DFT results

compound & symmetry & case & functional & remark & result \\
\hline
CH3NH adsorbed on an aluminum-terminated γ-TiAl(110) slab & - & - & optB88-vdW//rev-vdW-DF2 & the same calculation in rev-vdW-DF2 missed its lab check & ΔE_form with CH4, NH3 and H2 gases as the energy reference -0.14 eV \\
a single Ir adatom at an A step (with a square microfacet), with Ru in every second site of its edge, of Ir(111) & - & - & transition-state theory on RPBE with PBEsol's prefactor & the same calculation in r2SCAN+rVV10 missed its lab check on barriers; the added element's arrangement is assumed & per-path rate constant for hopping along the foot of the step at 25 °C 7.7e-08 s⁻¹; per-path rate constant for hopping along the foot of the step at 100 °C 0.00073 s⁻¹; per-path rate constant for hopping along the foot of the step at 250 °C 25 s⁻¹; per-path rate constant for hopping along the foot of the step at 400 °C 8100 s⁻¹ \\
bixbyite In2O3 & Ia-3, no. 206 & vacant O site paired with C on the O site (VO–CO), charge +1, spin 1/2, about C1 symmetry, nucleus: O with 4 In at 2.16 to 2.21 Å, 2.93 Å from the atom with the most spin & DD-PBE0 on HSE06 geometries & this charge is never the stable one & isotropic part of the ¹⁷O hyperfine tensor -24.4 MHz; axial component of the ¹⁷O hyperfine tensor, (A∥ − A_iso)/2 -7.20 MHz; oxygen-17 quadrupole coupling constant (QCC) 1.10 MHz; integrated spin magnetization in the atom's Voronoi volume 0.045 electrons \\
Ru(0001)-(2×2) with 0.25 ML of O in hcp sites & - & surface Ru atom (bonded to 9 Ru, and to Cl of the adsorbate; 1.2 Å below the adsorbate-free surface's top heavy atom) beside intact adsorbed SiH3Cl, 0.99 nm⁻² coverage & r2SCAN ΔSCF on r2SCAN+rVV10 geometries & its lab check passed, but had no case like this; at best metastable, as a reacted form is lower & Ru 3d5/2 BE (vs. E_F, one-point calibration to experiment) 279.59 eV; Ru 3d5/2 BE shift from the substrate signal -0.40 eV; Ru 3d5/2 core-level shift excluding final-state screening, relative to the same line of the substrate -0.37 eV; core-hole screening contribution to the Ru 3d5/2 BE shift relative to the substrate signal -0.03 eV \\
surface decomposition of CH3NCH* to CH3NC* + H* on the Al termination of RuAl(100) & - & - & RPBE//rev-vdW-DF2 & - & activation barrier relative to the adsorbed reactant 1.23 eV \\
amorphous InGaZnO4 (cooled at 270 K/ps) & - & Ga atom (bonded to 5 O; 3.88 Å from the defect) at an O vacancy holding two H (charge 0; as two H on metals; the missing O was bonded to 3 Zn; nearest metals Zn at 1.6 Å, Zn at 2.1 Å, Zn at 2.3 Å, Zn at 3.1 Å and In at 3.7 Å) & LAK on r2SCAN geometries & such values missed their lab check; a learned potential made the glass & ⁷¹Ga C_Q 9.5 MHz \\
HfO2 & Pca2_1, no. 29 & C on the O site (CO), charge +3, spin 1/2, on the O site with 4 Hf at a mean 2.18 Å, about C1 symmetry, nucleus: C with 2 O at 1.39 Å and 3 Hf at 2.25 to 2.74 Å, part of the defect and with the most spin & r2SCAN on HSE06 geometries & the electron may be partly the host's own & integrated spin magnetization in the atom's Voronoi volume 0.575 electrons \\
octafluorocyclobutane adsorbed on α-cristobalite SiO2(101) with 4.9 single silanols per nm² & - & not dissociated, surface concentration 0.61E14 cm-2 & r2SCAN+rVV10 & this method missed its lab check & adsorption energy, defined as E(adsorbate/surface) − E(surface) − E(free adsorbate) -0.45 eV \\